DFT results

1. CaZrO3 (space group R-3c, #167), cell parameters taken from SrZrO3: r2SCAN lowest optical phonon at the zone centre (negative if imaginary) -128.5 cm⁻¹, mean electronic relative permittivity 4.247, long-wavelength refractive index (mean over directions) 2.061, birefringence (extraordinary less ordinary index) -0.044; vs observed: unstrained CaZrO3 (orthorhombic perovskite, Pnma): refractive index = 2.05 (at 589 nm, least principal value)
2. TaNb2Al9 (space group Fmmm, #69): PBEsol lowest optical phonon at the zone centre (negative if imaginary) 117.9 cm⁻¹
3. MnBeZn2O4 (space group I-42m, #121): PET-OMat-S (machine-learned potential) lowest optical phonon at the zone centre (negative if imaginary) 141.4 cm⁻¹
4. α-P4S5: r2SCAN+D3(BJ) lowest optical phonon at the zone centre (negative if imaginary) 32.66 cm⁻¹
5. V8Rh (space group I4/mmm, #139), ε_[001] = -1.2%, uniaxial: PET-OMat-S (machine-learned potential) lowest optical phonon at the zone centre (negative if imaginary) 144.0 cm⁻¹
6. Ba3Sb2 (space group P-3m1, #164): rev-vdW-DF2 lowest optical phonon at the zone centre (negative if imaginary) 59.26 cm⁻¹
7. AgCu6Ge (space group P-6m2, #187): PBEsol lowest optical phonon at the zone centre (negative if imaginary) 93.32 cm⁻¹, resistivity from phonons at 300 K (in the basal plane) 10.50 μΩ cm, resistivity from phonons at 300 K (along c) 5.939 μΩ cm, electron-phonon coupling constant λ 0.295, electrons' mean free path at 300 K 14.69 nm
8. LiCuS (space group P-6m2, #187): PET-OMat-S (machine-learned potential) lowest optical phonon at the zone centre (negative if imaginary) 114.5 cm⁻¹
9. Na2PbGeBr6 (space group R3, #146), under 3 GPa pressure: PBEsol lowest optical phonon at the zone centre (negative if imaginary) 35.61 cm⁻¹, mean electronic relative permittivity 5.163, long-wavelength refractive index (mean over directions) 2.272
10. WF3 (space group C2/m, #12), +2.4% biaxial strain parallel to (001), zero out-of-plane strain: rVV10 lowest optical phonon at the zone centre (negative if imaginary) 170.1 cm⁻¹
11. HgYAuGa (space group F-43m, #216), cell parameters taken from MgYAuGa: r2SCAN lowest optical phonon at the zone centre (negative if imaginary) 84.03 cm⁻¹
12. AgLi2PS4 (space group I-42m): HSE06 lowest optical phonon at the zone centre (negative if imaginary) 53.90 cm⁻¹
13. Cu3GeN (space group Pm-3m, #221): HSE06 lowest optical phonon at the zone centre (negative if imaginary) -33.48 cm⁻¹
14. KScO2 (space group P63/mmc, #194): PBEsol lowest optical phonon at the zone centre (negative if imaginary) 75.90 cm⁻¹, mean electronic relative permittivity 3.929, long-wavelength refractive index (mean over directions) 1.982
15. Ni3Si (space group Pm-3m, #221), +2% strain along the [110] axis, no transverse cell relaxation: HSE06 lowest optical phonon at the zone centre (negative if imaginary) 182.3 cm⁻¹
16. 2H-VS2: rVV10 lowest optical phonon at the zone centre (negative if imaginary) 28.91 cm⁻¹
17. B2Cl3I3 (space group Pm, #6): r2SCAN+D3(BJ) lowest optical phonon at the zone centre (negative if imaginary) 21.12 cm⁻¹
18. Cd7Se6Te (space group R3m, #160): Stillinger-Weber (force field) lowest optical phonon at the zone centre (negative if imaginary) 27.89 cm⁻¹
19. Mg2CdZnO4 (space group P-42m, #111): r2SCAN lowest optical phonon at the zone centre (negative if imaginary) 110.9 cm⁻¹, mean electronic relative permittivity 3.686, long-wavelength refractive index (mean over directions) 1.920
20. Cd2SnGeP4 (space group I-4, #82), +3.6% biaxial strain parallel to (100), zero out-of-plane strain: HSE06 lowest optical phonon at the zone centre (negative if imaginary) 66.80 cm⁻¹
21. MgCd2HgSe4 (space group I-42m, #121), -1.2% biaxial strain parallel to (001): HSE06 lowest optical phonon at the zone centre (negative if imaginary) 37.21 cm⁻¹
22. Sc2LiGa3 (space group P3m1, #156): PET-MAD-S 1.6 (machine-learned potential) lowest optical phonon at the zone centre (negative if imaginary) 125.4 cm⁻¹
23. Ba3PtAu2Sb3 (space group R32): PBEsol lowest optical phonon at the zone centre (negative if imaginary) 42.55 cm⁻¹
24. rhombohedral Sb, -1% biaxial strain parallel to (11-20): SevenNet-l3i5 (machine-learned potential) lowest optical phonon at the zone centre (negative if imaginary) 93.05 cm⁻¹
25. Rb4ZnAs2 (space group R-3m): PET-MAD-S 1.6 (machine-learned potential) lowest optical phonon at the zone centre (negative if imaginary) 33.09 cm⁻¹, mean lattice thermal conductivity at 300 K 0.823 W/(m K), lattice thermal conductivity across the c axis at 300 K 0.921 W/(m K), lattice thermal conductivity along the c axis at 300 K 0.625 W/(m K), mean lattice thermal conductivity at 300 K with a single isotope of each element 0.825 W/(m K)
26. Zr6WPt (space group I4/mmm, #139), ε_[110] = -2.4%, uniaxial: PBEsol lowest optical phonon at the zone centre (negative if imaginary) 98.54 cm⁻¹
27. V2Mn (space group I4/mmm, #139): r2SCAN lowest optical phonon at the zone centre (negative if imaginary) 233.8 cm⁻¹
28. Cd2Mg2S3Se (space group Pmm2), at 1 GPa: r2SCAN lowest optical phonon at the zone centre (negative if imaginary) 45.28 cm⁻¹, mean electronic relative permittivity 4.694, long-wavelength refractive index (mean over directions) 2.167
29. PtSeTe (space group P-3m1, #164): rVV10 lowest optical phonon at the zone centre (negative if imaginary) 34.38 cm⁻¹
30. tetragonal GeO2, applied [001]–[100] shear of +4.5%: r2SCAN lowest optical phonon at the zone centre (negative if imaginary) 164.3 cm⁻¹
31. MoAu4 (space group R-3m, #166): MACE-MPA-0 (machine-learned potential) lowest optical phonon at the zone centre (negative if imaginary) 29.51 cm⁻¹
32. rock-salt ZrC (space group Fm-3m), -1% uniaxial strain along [111]: CHGNet 0.3.0 (machine-learned potential) lowest optical phonon at the zone centre (negative if imaginary) 317.4 cm⁻¹